DFT results

We ran r2SCAN on MgAu2In (space group Fm-3m) and found that its shortest Au–In bond length is 2.89 Å and its shortest Mg–Au bond length is 2.89 Å.
When RbMnAuS2 (space group Cmme) is calculated with r2SCAN+rVV10, the electron DOS effective mass is 0.62 m₀, the effective density of states for electrons at T = 300 K is 1.2e+19 cm^-3, the ΔE to next CB (same spin) is 0.05 eV, the hole effective mass is 0.87 m₀, the hole density-of-states effective mass is 2.3 m₀ and the valence band effective density of states N_v at 300 K is 8.9e+19 cm^-3.
We ran HSE06 on ScCr2Te4 (space group C2/m) and found that its theoretical band gap E_g is 0.0 eV.
We ran r2SCAN on TiNi12 (space group I4/mmm) and found that its EFG V_zz (Ti) is -0.76 ×10²¹ V/m², its Ti quadrupolar asymmetry parameter η_Q is 0.00, its absolute value of eQV_zz/h at the titanium nucleus is 4.55 MHz and its position of the highest-frequency peak in the titanium NQR spectrum is 0.974 MHz.
We ran r2SCAN on ScNiC (space group P4_2/mmc) and found that its spectral width of the hyperbolic regime is 0.15 eV and its average imaginary part of the interband relative permittivity (800–2500 nm) is 20.
When Sr2CaGa (space group P4/mmm) is calculated with r2SCAN, the optical reflectivity R at 450 nm is 49 %, the optical reflectivity R at 550 nm is 60 %, the optical reflectivity R at 633 nm is 73 % and the optical reflectivity R at 650 nm is 74 %.
We ran HSE06 on Ca2FeWO6 (space group P1) and found that its theoretical band gap E_g is 2.2 eV.
When SrY2GeN4 (space group Cmcm) is calculated with r2SCAN, the mean atoms-in-molecules (AIM) basin volume for Sr is 17.4 Å3, the mean atoms-in-molecules (AIM) basin volume for Y is 12.9 Å3, the mean atoms-in-molecules (AIM) basin volume for Ge is 9.5 Å3 and the mean atoms-in-molecules (AIM) basin volume for N is 16.5 Å3.
When DyAsSe (space group Pnma) is calculated with r2SCAN, the mean atoms-in-molecules (AIM) basin volume for Dy is 15.8 Å3, the mean atoms-in-molecules (AIM) basin volume for As is 23.2 Å3 and the mean atoms-in-molecules (AIM) basin volume for Se is 27.7 Å3.
We ran r2SCAN shifted to the HSE06 gap with spin–orbit coupling on AgBi5S8 (space group F-43m) and found that its RI (long-wavelength limit) is 3.33, its electronic part of the relative permittivity (ε_el) is 11.1, its 589 nm refractive index is 3.87, its direct-transition absorption onset at α = 1 × 10⁴ cm⁻¹ is 1.64 eV, its theoretical absorption edge offset above E_g is 0.12 eV and its direct-transition absorption onset at α = 10 × 10⁴ cm⁻¹ is 1.81 eV.
We ran r2SCAN+rVV10 on Mn3PS8 (space group R-3m) and found that its band gap pressure coefficient is -24.3 meV/GPa, its theoretical derivative of the band gap with respect to ln V is 0.73 eV, its theoretical hydrostatic deformation potential of the lowest direct gap (dE/d ln V) is -0.40 eV, its volume dependence of the magnetic moment, ∂ln m/∂ln V is 0.27 and its bulk modulus under hydrostatic loading is 29.9 GPa.
We ran r2SCAN on double perovskite LiLa2SbO6 and found that its effective hole mass parallel to b is 2.6 m₀, its m_h* (22° from a*) is 4.8 m₀ and its hole mass m_h at 3 degrees from [10−1] is 6.0 m₀.